[r2SCAN+rVV10] (-111) surface of β-ZrF4, ligand transfer F* + AlCl2(CH3) → Cl* + AlFCl(CH3), which hands Cl to a top Zr atom (originally bonded to 6 F), A = 1.80 nm² per surface cell: d_Cl-Zr (new bond, product) = 2.33 Å